First-principles data

r2SCAN run on LiSrBi(100) surface (P4/nmm), 9.6 Å thick film finished: electron affinity χ = 2.72 eV
TM run on Fr2Se, thin (110)-oriented layer, roughly 15 angstroms thick finished: electron affinity χ = 1.89 eV
r2SCAN run on Rb2Co2NiS4(110) surface (Fmmm), 4.9 Å thick film finished: electron affinity χ = 2.26 eV
HSE06 run on HfSnS3Se(110) surface (Imm2), 10.4 Å thick film finished: electron affinity χ = 4.89 eV
HISS run on CaScCuSe3(001) surface (P21/m), 16.9 Å thick film finished: electron affinity χ = 4.06 eV
PBEsol run on ordered MgSe0.5Te0.5(11-20) surface (R3m), 19.7 Å thick film finished: electron affinity χ = 3.71 eV
r2SCAN run on K2AgCoH6(11-20) surface (P-3m1), 8.4 Å thick film finished: electron affinity χ = 2.23 eV
HSE06 run on Ba2Cu2O3(100) surface (C2/m), 12.9 Å thick film finished: electron affinity χ = 1.20 eV
r2SCAN+rVV10 run on BeGeN2(010) surface (Pna21), 11.8 Å thick film finished: electron affinity χ = 3.34 eV
HSE06 run on CaSn2Te3(11-20) surface (P-3m1), 11.1 Å thick film finished: electron affinity χ = 3.65 eV
HSEsol run on ordered AlAs0.6Sb0.4(010) surface (Cm), 4.2 Å thick film finished: electron affinity χ = 3.55 eV
r2SCAN run on LaYO3 (lanthanum yttrium oxide) (P6/mmm), (10-11) surface plane, 8.1 Å thick film finished: electron affinity χ = 1.24 eV
HSE06 run on InSbSe3, sheet finished: electron affinity χ = 4.62 eV
HSE06 run on NbVO5(100) surface (P4/nmm), 10.2 Å thick film finished: electron affinity χ = 5.02 eV
vdW-DF2 run on CdZn4Se2Te3(010) surface (Cm), 6.3 Å thick film finished: electron affinity χ = 4.25 eV
r2SCAN run on CaCuBi(110) surface (F-43m), 4.7 Å thick film finished: electron affinity χ = 2.78 eV